Simulation summary

- surface step Ir(CH₂CHCH₂)* + O* → Ir(CH₂CHCH)* + OH* on the (211) face of iridium: harmonic transition-state theory on rev-vdW-DF2 (remark: this method missed its lab check on barriers) log10 of the forward rate constant in s⁻¹ (200 °C, per site at unit coverages) -1.0, log10 of the forward rate constant in s⁻¹ (300 °C, per site at unit coverages) 1.4, log10 of the forward rate constant in s⁻¹ (400 °C, per site at unit coverages) 3.1, log10 of the backward rate constant in s⁻¹ (300 °C, per site at unit coverages) 0.9
- surface reaction Al(CH₃)Br_ads → AlBr_ads + CH₃_ads over Mo(321): harmonic transition-state theory on RPBE//rev-vdW-DF2 (remark: further bonds break past the saddle) log10 of the forward rate constant in s⁻¹ (200 °C) 12.3, log10 of the forward rate constant in s⁻¹ (300 °C) 12.4, log10 of the forward rate constant in s⁻¹ (400 °C) 12.5, log10 of the backward rate constant in s⁻¹ (300 °C, per site at unit coverages) 4.1
- decomposition of surface-bound CH₃CH₂CH₂CH₂ to surface-bound CH₃CH₂CHCH₂ and hydrogen adatom on Ru(101̄5): harmonic transition-state theory on optB88-vdW//rev-vdW-DF2 (remark: the same calculation in rev-vdW-DF2 missed its lab check on barriers) log10 of the forward rate constant in s⁻¹ (200 °C) 12.8, log10 of the forward rate constant in s⁻¹ (300 °C) 12.9, log10 of the forward rate constant in s⁻¹ (400 °C) 13.0, log10 of the backward rate constant in s⁻¹ (300 °C, per site at unit coverages) 6.9
- the reaction CH3CH2OH* → CH3CHOH* + H* on W(110): harmonic transition-state theory on rev-vdW-DF2 (remark: this method missed its lab check on barriers) log10 of the forward rate constant in s⁻¹ (200 °C) 6.6, log10 of the forward rate constant in s⁻¹ (300 °C) 7.6, log10 of the forward rate constant in s⁻¹ (400 °C) 8.3, log10 of the backward rate constant in s⁻¹ (300 °C, per site at unit coverages) 2.8, log10 of the reaction probability per collision from the gas (300 °C) -0.8
- reaction Rh(C2H4)2(acac)* → Rh(C2H4)(acac)* + C2H4* on Rh(111), acac: acetylacetonate: harmonic transition-state theory on optB88-vdW//rev-vdW-DF2 (remark: the same calculation in rev-vdW-DF2 missed its lab check on barriers; it probably has a faster way to split; DFT didn't follow the whole path) log10 of the forward rate constant in s⁻¹ (200 °C) 8.8, log10 of the forward rate constant in s⁻¹ (300 °C) 9.6, log10 of the forward rate constant in s⁻¹ (400 °C) 10.1, log10 of the backward rate constant in s⁻¹ (300 °C, per site at unit coverages) 6.7, log10 of the reaction probability per collision from the gas (300 °C) 0.0
- dissociation of adsorbed CH₃NH₂ into adsorbed CH₃ and NH₂ on the Si-terminated C54 TiSi₂(111) surface: harmonic transition-state theory on optB88-vdW//rev-vdW-DF2 (remark: the same calculation in rev-vdW-DF2 missed its lab check on barriers) log10 of the forward rate constant in s⁻¹ (200 °C) -4.3, log10 of the forward rate constant in s⁻¹ (300 °C) -1.2, log10 of the forward rate constant in s⁻¹ (400 °C) 1.0, log10 of the backward rate constant in s⁻¹ (300 °C, per site at unit coverages) -7.7, log10 of the reaction probability per collision from the gas (300 °C) -11.2
- Al(CH₃CH(CH₂)CH₃)Br₂(ad) → Al(CH₃CH(CH₂)CH₃)Br(ad) + Br(ad) (γ-TiAl(110) slab, Al termination): harmonic transition-state theory on optB88-vdW//rev-vdW-DF2 (remark: the same calculation in rev-vdW-DF2 missed its lab check on barriers) log10 of the forward rate constant in s⁻¹ (200 °C) 11.5, log10 of the forward rate constant in s⁻¹ (300 °C) 11.7, log10 of the forward rate constant in s⁻¹ (400 °C) 11.8, log10 of the backward rate constant in s⁻¹ (300 °C, per site at unit coverages) 12.4, log10 of the reaction probability per collision from the gas (300 °C) 0.0
- surface reaction SiH₂OC(CH₃)(CHC(CH₃)(O))_ads → acac_ads + SiH₂_ads on Ni(111), acac: acetylacetonate: harmonic transition-state theory on rev-vdW-DF2 (remark: this method missed its lab check on barriers; the saddle has no imaginary mode on a rigid slab) log10 of the forward rate constant in s⁻¹ (200 °C) 6.7, log10 of the forward rate constant in s⁻¹ (300 °C) 7.8, log10 of the forward rate constant in s⁻¹ (400 °C) 8.6, log10 of the backward rate constant in s⁻¹ (300 °C, per site at unit coverages) 10.2
- reaction Ni(Me-amd)2* → Ni(CH3NC(CH3)NCH2)(Me-amd)* + H* on Ni-terminated δ-Ni2Si(100) (axes b < a < c), Me-amd: N,N'-dimethylacetamidinate: harmonic transition-state theory on RPBE//rev-vdW-DF2 log10 of the forward rate constant in s⁻¹ (200 °C) 3.6, log10 of the forward rate constant in s⁻¹ (300 °C) 5.2, log10 of the forward rate constant in s⁻¹ (400 °C) 6.4, log10 of the backward rate constant in s⁻¹ (300 °C, per site at unit coverages) 5.8, log10 of the reaction probability per collision from the gas (300 °C) -0.4
- decomposition of adsorbed CH₂C(C)CH₂ to adsorbed CH₂CCH₂ and adsorbed atomic carbon over the Mo/N-terminated (001) surface of β-Mo₂N: harmonic transition-state theory on r2SCAN+rVV10//rev-vdW-DF2 (remark: the same calculation in rev-vdW-DF2 missed its lab check on barriers) log10 of the forward rate constant in s⁻¹ (200 °C) -7.5, log10 of the forward rate constant in s⁻¹ (300 °C) -3.8, log10 of the forward rate constant in s⁻¹ (400 °C) -1.2, log10 of the backward rate constant in s⁻¹ (300 °C, per site at unit coverages) -7.4
- reaction HMe-amd* → Me-amd* + H* on Al/Co-terminated CoAl(110), HMe-amd: N,N'-dimethylacetamidine, Me-amd: N,N'-dimethylacetamidinate: harmonic transition-state theory on rev-vdW-DF2 (remark: this method missed its lab check on barriers) log10 of the forward rate constant in s⁻¹ (200 °C) 8.0, log10 of the forward rate constant in s⁻¹ (300 °C) 9.1, log10 of the forward rate constant in s⁻¹ (400 °C) 9.9, log10 of the backward rate constant in s⁻¹ (300 °C, per site at unit coverages) 1.0, log10 of the reaction probability per collision from the gas (300 °C) 0.0
- the reaction CH3CH2CH3* → CH3CH2CH2* + H* on Si-terminated tetragonal MoSi2(112): harmonic transition-state theory on r2SCAN+rVV10//rev-vdW-DF2 (remark: the same calculation in rev-vdW-DF2 missed its lab check on barriers) log10 of the forward rate constant in s⁻¹ (200 °C) -1.1, log10 of the forward rate constant in s⁻¹ (300 °C) 1.2, log10 of the forward rate constant in s⁻¹ (400 °C) 2.7, log10 of the backward rate constant in s⁻¹ (300 °C, per site at unit coverages) -5.9, log10 of the reaction probability per collision from the gas (300 °C) -11.3